* amorphous Al2O3 with 7.2 OH per nm², reaction C8H17S* + H* → OctSH at a full inhibitor layer of 1-octanethiol (bound by OctSH + OH* → C8H17S* + H2O; 4.5 per nm²), 1.11 nm² cell: transition-state theory on ωB97M-V//r2SCAN+rVV10 (remark: r2SCAN+rVV10 missed its lab check on layers' densities and losses; one patch of a glass that a learned potential made; the slab has a lower form) Arrhenius activation energy for desorption of the gaseous product at 250 °C 1.20 eV, lg(k_des/s⁻¹) for gaseous product desorption, T = 250 °C 9.0
* amorphous SiO2 with a methylated surface, used as a model of SiOCH, having 2.8 Si-CH3 and 1.4 OH per square nanometer, reaction O-H* + Ru(EtCp)(dmpd) → O-Ru(EtCp)* + Hdmpd (Ru(EtCp)(dmpd) = (2,4-dimethylpentadienyl)(ethylcyclopentadienyl)ruthenium) at a full inhibitor layer of acetic acid (bound by AcOH + OH* → C2H3O2* + H2O; 0.7 per nm²), 10 Pa gas pressure, 1.45 nm² cell: transition-state theory on rev-vdW-DF2//r2SCAN+rVV10 (remark: not checked against measurements; one patch of a glass that a learned potential made; the slab may have a lower form; with estimated vibrations) Arrhenius activation energy for desorption of the gaseous product at 250 °C 1.30 eV, lg(k_des/s⁻¹) for gaseous product desorption, T = 250 °C 7.2
* amorphous TiO2 surface with an OH density of 4.1 nm⁻², reaction O-H* + Hf(MeCp)2Me2 → O-Hf(MeCp)2Me* + CH4 (Hf(MeCp)2Me2 = dimethylbis(methylcyclopentadienyl)hafnium), 10 Pa gas pressure, 1.46 nm² cell: transition-state theory on optB88-vdW//r2SCAN+rVV10 (remark: not checked against measurements; one patch of a glass that a learned potential made) Arrhenius activation energy for desorption of the gaseous product at 250 °C 0.25 eV, lg(k_des/s⁻¹) for gaseous product desorption, T = 250 °C 10.6
* bare TiN(100) surface, reaction CHO2* → H* + CO2 at a full inhibitor layer of HCOOH (bound by HCOOH → CHO2* + ½ H2; 5.6 per nm²), cell footprint 1.78 nm²: transition-state theory on optB88-vdW//r2SCAN+rVV10 (remark: r2SCAN+rVV10 missed its lab check on layers' densities and losses) Arrhenius activation energy for desorption of the gaseous product at 250 °C 0.66 eV, lg(k_des/s⁻¹) for gaseous product desorption, T = 250 °C 8.9
* amorphous HfO2 surface with an OH density of 6.7 nm⁻², reaction O-H* + SiMe(NMe2)3 → O-SiMe(NMe2)2* + HNMe2 (SiMe(NMe2)3 = tris(dimethylamino)(methyl)silane), 10 Pa gas pressure, 1.19 nm² cell: transition-state theory on optB88-vdW//r2SCAN+rVV10 (remark: not checked against measurements; one patch of a glass that a learned potential made) Arrhenius activation energy for desorption of the gaseous product at 250 °C 0.54 eV, lg(k_des/s⁻¹) for gaseous product desorption, T = 250 °C 10.7
* NH2/NH-terminated amorphous Si3N4 (4.3 NH2/nm², 4.3 NH/nm²), reaction Ru(tmm)(CO)3 → Ru(tmm)(CO)2* + CO (Ru(tmm)(CO)3 = tricarbonyl(trimethylenemethane)ruthenium) at a full inhibitor layer of HCOOH (bound by HCOOH + NH2* → CHO2* + NH3; 4.3 per nm²), 10 Pa gas pressure, 1.16 nm² cell: transition-state theory on ωB97M-V//r2SCAN+rVV10 (remark: not checked against measurements; its edge-sharing tetrahedra may be unusually reactive; one patch of a glass that a learned potential made; the slab has a lower form; with estimated vibrations) Arrhenius activation energy for desorption of the gaseous product at 250 °C 0.24 eV, lg(k_des/s⁻¹) for gaseous product desorption, T = 250 °C 12.0
* AlN(0001) surface terminated by NH2 on three quarters of the top Al and by NH3 on the remaining quarter, reaction N-H* + HfCp2Me2 → N-Hf(C5H5)2Me* + CH4 (HfCp2Me2 = bis(cyclopentadienyl)dimethylhafnium), 10 Pa gas pressure, 1.00 nm² cell: transition-state theory on HSE06-D3(BJ)//r2SCAN+rVV10 (remark: not checked against measurements; the polar slab has an unscreened field; with estimated vibrations) Arrhenius activation energy for desorption of the gaseous product at 250 °C 0.21 eV, lg(k_des/s⁻¹) for gaseous product desorption, T = 250 °C 12.1
* amorphous MoO3 surface bearing 4.1 OH groups per square nanometer, a model of the native oxide on Mo metal, reaction O-H* + Hf(OiPr)4 → O-Hf(OiPr)3* + iPrOH (Hf(OiPr)4 = tetraisopropoxohafnium), 10 Pa gas pressure, 1.46 nm² cell: transition-state theory on rev-vdW-DF2//r2SCAN+rVV10 (remark: not checked against measurements; an upper limit; one patch of a glass that a learned potential made; with estimated vibrations) Arrhenius activation energy for desorption of the gaseous product at 250 °C 0.67 eV, lg(k_des/s⁻¹) for gaseous product desorption, T = 250 °C 9.4
* bare Mo(110), reaction [O]* + Mo(CO)6 → [O]Mo(CO)5* + CO at a full inhibitor layer of CF3COOH (bound by CF3COOH → C2OF3* + O* + ½ H2; 3.9 per nm²), less one molecule per cell,, 1.54 nm² cell, gas at 10 Pa: transition-state theory on optB88-vdW//r2SCAN+rVV10 (remark: not checked against measurements; with estimated vibrations) Arrhenius activation energy for desorption of the gaseous product at 250 °C 0.71 eV, lg(k_des/s⁻¹) for gaseous product desorption, T = 250 °C 12.1
* amorphous Ta2O5 surface with an OH density of 4.7 nm⁻², reaction Mo(cht)(CO)3 → Mo(cht)(CO)2* + CO (Mo(cht)(CO)3 = tricarbonyl(cycloheptatriene)molybdenum), 10 Pa gas pressure, 1.27 nm² cell: transition-state theory on HSE06-D3(BJ)//r2SCAN+rVV10 (remark: not checked against measurements; one patch of a glass that a learned potential made; other bonds change too; the slab has a lower form) Arrhenius activation energy for desorption of the gaseous product at 250 °C 0.40 eV, lg(k_des/s⁻¹) for gaseous product desorption, T = 250 °C 11.5
* bare W(110) surface, reaction [C2H6N]* + HfI4 → I* + [C2H6N]HfI3 at a full inhibitor layer of bis(dimethylamino)dimethylsilane (bound by SiMe2(NMe2)2 → SiC4H12N* + C2H6N*; 1.3 per nm²), 10 Pa gas pressure, 1.48 nm² cell: transition-state theory on r2SCAN+rVV10 (remark: not checked against measurements; with estimated vibrations) Arrhenius activation energy for desorption of the gaseous product at 250 °C 0.67 eV, log10 of the frequency factor for desorption of the gaseous product in s⁻¹ at 250 °C 19.2, lg(k_des/s⁻¹) for gaseous product desorption, T = 250 °C 12.7
* GaN(0001) surface terminated by OH on three quarters of the top Ga and by H2O on the remaining quarter, reaction OH* + aniline → NHPh* + H2O, 10 Pa gas pressure, 1.05 nm² cell: transition-state theory on rev-vdW-DF2//r2SCAN+rVV10 (remark: not checked against measurements; other bonds change too; the polar slab has an unscreened field; the slab has a lower form) Arrhenius activation energy for desorption of the gaseous product at 250 °C 0.60 eV, lg(k_des/s⁻¹) for gaseous product desorption, T = 250 °C 10.8
* hydroxyl-covered hexagonal La2O3(0001) (OH coverage 10.0 nm⁻²), reaction O-H* + HfCl4 → O-HfCl3* + HCl, 10 Pa gas pressure, 1.20 nm² cell: transition-state theory on optB88-vdW//r2SCAN+rVV10 (remark: not checked against measurements; other bonds change too; the slab has a lower form; the surface has many forms, and lower ones may exist; with estimated vibrations) Arrhenius activation energy for desorption of the gaseous product at 250 °C 0.46 eV, lg(k_des/s⁻¹) for gaseous product desorption, T = 250 °C 12.8
* Si(100)(2×1) saturated with one OH/H pair per dimer (all OH on one side of the row), reaction O-H* + SiMe3(NMe2) → O-SiMe3* + HNMe2 (SiMe3(NMe2) = (dimethylamino)trimethylsilane), 10 Pa gas pressure, 1.18 nm² cell: transition-state theory on ωB97M-V//r2SCAN+rVV10 (remark: not checked against measurements) Arrhenius activation energy for desorption of the gaseous product at 250 °C 0.24 eV, lg(k_des/s⁻¹) for gaseous product desorption, T = 250 °C 12.8
* amorphous WO3 surface bearing 4.1 OH groups per square nanometer, a model of the native oxide on W metal, reaction O-H* + Ru(acac)2(CO)2 → O-Ru(acac)(CO)2* + Hacac (Ru(acac)2(CO)2 = bis(acetylacetonato)dicarbonylruthenium), 10 Pa gas pressure, 1.46 nm² cell: transition-state theory on ωB97M-V//r2SCAN+rVV10 (remark: not checked against measurements; one patch of a glass that a learned potential made) Arrhenius activation energy for desorption of the gaseous product at 250 °C 0.89 eV, lg(k_des/s⁻¹) for gaseous product desorption, T = 250 °C 10.1
* Cu2O(100) with a bridging OH density of 5.6 nm⁻², as a model of the native oxide on Cu, reaction Ru(tmm)(CO)3 → Ru(tmm)(CO)2* + CO (Ru(tmm)(CO)3 = tricarbonyl(trimethylenemethane)ruthenium) at a full inhibitor layer of bis(dimethylamino)dimethylsilane (bound by SiMe2(NMe2)2 + H* → SiC4H12N* + C2H7N; 1.4 per nm²), less one molecule per cell,, 10 Pa gas pressure, 1.43 nm² cell: transition-state theory on optB88-vdW//r2SCAN+rVV10 (remark: not checked against measurements; with estimated vibrations) Arrhenius activation energy for desorption of the gaseous product at 250 °C 0.31 eV, lg(k_des/s⁻¹) for gaseous product desorption, T = 250 °C 12.8
* Co native oxide surface model: wurtzite CoO(0001), 5.7 OH/nm², all bridging, reaction C6H6N* + H2O → aniline + OH* at a full inhibitor layer of aniline (bound by aniline + OH* → C6H6N* + H2O; 3.6 per nm²), 10 Pa gas pressure, 1.40 nm² cell: transition-state theory on r2SCAN+rVV10 (remark: this method missed its lab check on layers' densities and losses) Arrhenius activation energy for desorption of the gaseous product at 250 °C 0.85 eV, log10 of the frequency factor for desorption of the gaseous product in s⁻¹ at 250 °C 18.7, lg(k_des/s⁻¹) for gaseous product desorption, T = 250 °C 10.5, log10 of the reactive uptake coefficient at 250 °C -1.2
* bare Cu(111) surface, reaction C4H10N* + H2 → BuNH2 + H* at a full inhibitor layer of butylamine (bound by BuNH2 → C4H10N* + ½ H2; 6.1 per nm²), 10 Pa gas pressure, 1.48 nm² cell: transition-state theory on r2SCAN+rVV10 (remark: this method missed its lab check on layers' densities and losses; with estimated vibrations) Arrhenius activation energy for desorption of the gaseous product at 250 °C 0.88 eV, log10 of the frequency factor for desorption of the gaseous product in s⁻¹ at 250 °C 18.3, lg(k_des/s⁻¹) for gaseous product desorption, T = 250 °C 9.9